{"formula": "CuFe(PO₄)₂", "sg": "R3, No. 146", "xc": "r2SCAN+U shifted to the HSE06 gap", "ordinary index no at 589 nm (E ⊥ c)": 1.68, "index of refraction for c-polarized light (589 nm)": 1.79}
{"formula": "Hf-Ir-Cu compound Hf₄Ir₂Cu₃", "sg": "P3̄m1, No. 164", "xc": "DFT-r2SCAN", "formation energy per atom [eV/atom]": -0.5}
{"formula": "Zr-Au compound ZrAu₄", "sg": "I4/m, No. 87", "xc": "DFT-r2SCAN", "elastic modulus c16 [GPa]": -1.8}
{"formula": "indium selenide In₂Se₅", "sg": "Cc, No. 9", "xc": "r2SCAN+rVV10", "me* [m₀]": 0.35}
{"formula": "MgFeRhIr", "sg": "F-43m", "xc": "DFT-r2SCAN", "formation energy per atom [eV/atom]": -0.3}
{"formula": "lithium uranium tin sulfide LiUSn₂S₅", "sg": "Cmc2₁, No. 36", "xc": "r2SCAN+rVV10", "6d-projected electron count per U site in the occupied bands": 2.6, "5f-projected electron count per U site in the occupied bands": 2.8, "occupied U 5f band center relative to the valence band maximum [eV]": -1.74, "5s-projected electron count per Sn site in the occupied bands": 1.8, "occupied Sn 5s band center relative to the valence band maximum [eV]": -5.55, "5p-projected electron count per Sn site in the occupied bands": 1.6}
{"formula": "C16H19BrN2O", "sg": "P-1", "xc": "r2SCAN+rVV10", "me* [m₀]": 8.60}
{"formula": "TlAcOBr₂", "sg": "P4/nmm, No. 129", "xc": "r2SCAN+rVV10", "formation energy per atom [eV/atom]": -2.3}